First-principles data

Crystal, Theory, Result
"As-for-Si substitution in layer 5 of a-Ti0.33(Si,Ge)0.67/Si0.5Ge0.5 interface sample 4 (site 1, NN: 1 Ge + 3 Si)", "r2SCAN (VASP, relaxed)", segregation energy relative to the bulk -0.179 eV; electron barrier height shift -0.770 eV; dopant-induced volume change 2.65 Å³
"As for Si in plane 2 (site 1, with 4 Si as neighbours) at a contact of amorphous Ti0.50Si0.50 on Si, sample 15", "r2SCAN (VASP, relaxed)", segregation energy relative to the bulk -0.413 eV; electron barrier height shift -0.276 eV; dopant-induced volume change 2.38 Å³
"In-doped a-Ti0.50Si0.50/Si contact (sample 11, dopant on Si site 1 in plane 3, with 4 Si neighbors)", "PET-MAD (a learned potential, unrelaxed)", segregation energy relative to the bulk -0.0478 eV
"S replacing Ge in layer 1 at an amorphous Ti0.62(Si,Ge)0.38 contact to Si0.5Ge0.5 (sample 4, site 3, nearest neighbours: 4 Ti, 1 Ge, 1 Si)", "PET-MAD (a learned potential, unrelaxed)", segregation energy relative to the bulk -1.70 eV
"P-doped a-Ti0.50Si0.50/Si contact (wide-cell sample 1, dopant on Si site 8 in plane 5, with 4 Si neighbors)", "r2SCAN (our DFT code, unrelaxed)", segregation energy relative to the bulk -0.19 eV; electron barrier height shift -0.370 eV
"Sn-doped a-Ti0.50Si0.50/Si contact (sample 3, dopant on Si site 1 in plane 3, with 4 Si neighbors)", "r2SCAN (VASP, relaxed)", segregation energy relative to the bulk 0.0394 eV; electron barrier height shift -0.0316 eV; dopant-induced volume change 9.51 Å³
"Sb-doped a-Ti0.50Si0.50/Si contact (sample 14, dopant on Si site 1 in plane 5, with 4 Si neighbors)", "r2SCAN (VASP, relaxed, spin orbit: False)", segregation energy relative to the bulk -0.12 eV; electron barrier height shift -0.693 eV; dopant-induced volume change 9.07 Å³
"P for Si in the film (site 1, with 2 Ge and 2 Si as neighbours) at a contact of amorphous Ti0.50(Si,Ge)0.50 on Si0.5Ge0.5, sample 11", "PET-MAD (a learned potential, unrelaxed)", segregation energy relative to the bulk -0.633 eV
"Ga for Ge in plane 1 (site 4, with 3 Ti, 2 Ge and 1 Si as neighbours) at a contact of amorphous Ti0.50(Si,Ge)0.50 on Si0.5Ge0.5, sample 9", "PET-MAD (a learned potential, unrelaxed)", segregation energy relative to the bulk -0.0179 eV
"B impurity occupying Si site 11 in the amorphous Ti0.50Si0.50 contact film on Si (sample 7, neighbouring atoms: 7 Ti and 2 Si)", HSE06 + SOC, segregation energy relative to the bulk -0.596 eV; electron barrier height shift -0.00306 eV
"antimony impurity occupying germanium site 3 in plane 4, surrounded by 3 Ge and 1 Si, at an amorphous Ti0.50(Si,Ge)0.50 contact on Si0.5Ge0.5 (sample 9)", "r2SCAN (VASP, relaxed, spin orbit: False)", segregation energy relative to the bulk -0.29 eV; electron barrier height shift -0.545 eV; dopant-induced volume change 13.2 Å³
"Se-for-Si substitution in layer 3 of a-Ti0.33(Si,Ge)0.67/Si0.5Ge0.5 interface sample 4 (site 2, NN: 1 Ge + 3 Si)", "HSE06 (VASP, unrelaxed)", segregation energy relative to the bulk -0.246 eV; electron barrier height shift -0.292 eV
"Sb for Si in plane 2 (site 4, with 2 Ni and 3 Si as neighbours) at a contact of amorphous Ni0.50Si0.50 on Si, sample 1", "r2SCAN (VASP, relaxed)", segregation energy relative to the bulk -0.466 eV; electron barrier height shift -0.215 eV; dopant-induced volume change 7.10 Å³
"Se impurity occupying Si site 12 in the amorphous Ti0.50Si0.50 contact film on Si (sample 24, neighbouring atoms: 5 Ti and 3 Si)", "r2SCAN (VASP, relaxed)", segregation energy relative to the bulk -1.21 eV; electron barrier height shift 0.0453 eV; dopant-induced volume change 7.60 Å³
"sample 13 of the a-Ti0.50(Si,Ge)0.50/Si0.5Ge0.5 contact stack with In-for-Ge substitution in the amorphous layer (site 1, local environment: 5 Ti, 1 Ge)", "PET-MAD (a learned potential, unrelaxed)", segregation energy relative to the bulk 0.0863 eV
sample 6 of silicon contacted by amorphous Ti0.50Si0.50 with the Si atom at site 2 of plane 1 (adjacent to 2 Ti and 3 Si) replaced by S, "r2SCAN (VASP, relaxed)", segregation energy relative to the bulk -2.03 eV; electron barrier height shift -0.0682 eV; dopant-induced volume change -2.97 Å³